Calculated properties

Crystal; System; Functional; Result
Nb4CrSi3; (101) film, about 9 Å thick; r²SCAN; electronic DOS in a window of about ±0.2 eV centered on the Fermi energy 0.605 states/eV per atom
ordered Sb₂S₀.₅Te₂.₅; Te-site P (site 3 of 3) in a sheet, 1 in every 10 substituted; DFT-LDA; work function 5.2 eV